Within r2SCAN+rVV10, yttrium cobalt germanide (YCo2Ge2) in I4/mmm, no. 139 is found to have a density of states within about 0.2 eV of the Fermi energy of 0.502 states/eV per atom. Within TM, barium iron lead oxide (Ba2FePbO6) in Fm-3m, no. 225 (under 12 GPa) (remark: not the ground state) is found to have a density of states within about 0.2 eV of the Fermi energy of 0.181 states/eV per atom, a spin polarization P close to the Fermi level of -49.50 % and a maximum local spin moment of 2.775 μB. C49-TiSi2 was studied in r²SCAN, where its density of states within about 0.2 eV of the Fermi energy equals 0.245 states/eV per atom. osmium cobalt germanide (Os2CoGe) in F-43m, no. 216 was studied in LDA, where its density of states within about 0.2 eV of the Fermi energy equals 1.385 states/eV per atom, its Fermi-surface average of vF equals 2.129 10⁵ m/s, its spin polarization P close to the Fermi level equals -43.20 % and its maximum local spin moment equals 1.128 μB.